Calculations on AgPdSn (R-3m) with PET-OMAD-S (machine-learned potential) yield a frequency of the lowest Γ-point optical mode (negative values denote imaginary frequencies) of 49.65 cm-1.
Calculations on intermetallic BaPdAgGa (R3m) with MS1 yield a ΔE<sub>f</sub> of -0.51 eV per atom.
With PET-MAD-S 1.6 (machine-learned potential), we obtain for KGaPo2 (I4/mcm) a volume of 34.4 Å³ per atom.
With rMS-RPBEl, we obtain for intermetallic Ta<sub>2</sub>Hf<sub>5</sub> (I4/mmm) a ΔE<sub>f</sub> of 0.10 eV per atom.